DFT results

We ran r²SCAN on bromine incorporated on the sulfur sublattice (site 5 of 5) in MgZn5S5Te (No. 156) (1-in-15 replacement) and found that its a-axis length is 3.977 Å, its lattice constant c is 19.42 Å, its average distance from the impurity site to the 4 nearest atoms is 2.704 Å and its relative change in mean atomic volume is 2.946 %.
When the (101) surface of Cr3B2 (No. 127) (film thickness 7.6 Å) is calculated with SevenNet-l3i5 (machine-learned potential), the surface formation energy is 4.4 J/m2.
When Cu substituting for Au in Lu2Au2In (P4/mbm) (1 in 12) is calculated with PBEsol, the mean density of states in a window of roughly ±0.4 eV centred on EF is 0.535 states/eV per atom.
When YNbO4 (No. 13) is calculated with PBEsol, the hole effective mass (harmonic mean over directions) is 1.721 m0, the Hill shear modulus is 69.53 GPa, the VRH Young's modulus is 182.3 GPa, the νH is 0.311 and the isotropic aggregate VP is 6.694 km s⁻¹.
When RbIrPoO6 (P312) is calculated with PBEsol (remark: without LO-TO splitting), the highest-frequency Γ mode without LO–TO splitting is 658 cm-1.
When the (110) surface of NiAlGe (No. 216) (film thickness 7.9 Å) is calculated with SG4 (remark: doubtful: it includes the strain energy of another functional's geometry), the surface formation energy is 1.6 J/m2.
We ran optB88-vdW on a neutral Sr-on-Sn antisite in Sr2Zn6Sn3 (P31m) (33-atom cell, from the pure elements) (remark: doubtful: it includes the strain energy of another functional's geometry) and found that its ΔEf is 1.1 eV.
We ran HSE06 on the (001) surface of CdZrF6 (No. 225) (film thickness 16.9 Å) and found that its average nearest-neighbour interatomic distance is 2.028 Å, its height difference between the highest and lowest nuclei in the film is 16.83 Å and its minimum atomic pair distance r_min is 1.901 Å.
We ran r²SCAN on palladium incorporated on the aluminum sublattice in Zr3AlC2 MAX phase (1-in-6 replacement) and found that its substitution energy E_sub is 0.1 eV.
We ran AM05 on a neutral germanium vacancy (site 1 of 2) in 4H-GeC (32-atom host supercell) (remark: doubtful) and found that its net spin magnetisation per cell is 0.440 μ_B and its maximum local spin moment is 0.207 μ_B.
When a neutral Sc vacancy (4-fold site) in Sc4SbS2 (P21/m) (28-atom cell) is calculated with HSE06, the mean density of states in a window of roughly ±0.4 eV centred on EF is 0.410 states/eV per atom.
When vanadium incorporated on the tantalum sublattice in a sheet of TaW2S4Se2 (1-in-5 replacement) is calculated with PBEsol (remark: doubtful), the net spin magnetisation per cell is 0.791 μ_B.
When a neutral bismuth-on-scandium antisite (4-fold site) in Sc4BiS2 (No. 11) (28-atom host supercell) is calculated with r²SCAN, the mean density of states in a window of roughly ±0.4 eV centred on EF is 0.537 states/eV per atom.
We ran r²SCAN on Ta2Nb10Sn3As (Pmmm) and found that its a-axis length is 5.240 Å, its cell parameter along the b axis is 5.283 Å and its lattice constant c is 10.52 Å.
When the (001) surface of NiWO4 (P21/c) (5.0 Å film) is calculated with PBEsol+DMFT, the maximum long-time d-shell magnetic moment in the paramagnetic phase is 1.861 μ_B and the largest instantaneous d-shell magnetic moment is 1.908 μ_B.
When W5Al6 (No. 65) is calculated with r²SCAN, the mean density of states in a window of roughly ±0.4 eV centred on EF is 0.506 states/eV per atom.